First-principles data

HSE predicts that Zn3Ga6AlGe3N13 (P6_3) has a calculated least direct gap of 2.81 eV and a calculated band gap with spin-orbit coupling of 2.81 eV. HSE gives Al2V4O9 (P-3c1) a calculated least direct gap of 2.38 eV, a density of 4.66 g/cm³ and an energy above competing phases of 30 meV/atom. HSE gives Sc2Ge3O9 (R-3c) a calculated least direct gap of 3.61 eV, a calculated band gap with spin-orbit coupling of 3.57 eV, a density of 4.59 g/cm³ and an energy above competing phases of 271 meV/atom. HSE gives LiZnAlAs2 (P-4m2) a calculated least direct gap of 1.59 eV, a calculated band gap with spin-orbit coupling of 1.49 eV, a density of 4.26 g/cm³ and an energy above competing phases of 61 meV/atom. HSE gives InAl2AsP2 (Cmc21) a calculated least direct gap of 2.42 eV. HSE06+D3 gives CaHg2Cd2O4(OH)Cl (C2/m) a calculated least direct gap of 3.27 eV, a calculated band gap with spin-orbit coupling of 3.29 eV, a density of 6.73 g/cm³ and an energy above competing phases of 9 meV/atom. HSE predicts that Mg4N2S (Pnma) has a calculated least direct gap of 3.10 eV. HSE predicts that KNaNbSbO6 (R3) has a calculated least direct gap of 4.33 eV and a calculated band gap with spin-orbit coupling of 4.28 eV.